Rh4O3 (space group I41/amd)
functional: DFT (r2SCAN)
remark: the magnetic order is undecided
net magnetic moment: 0.06 μB/atom

K3BaNb2As4 (space group Cm)
functional: DFT (r2SCAN)
remark: the magnetic order is undecided
net magnetic moment: 0.00 μB/atom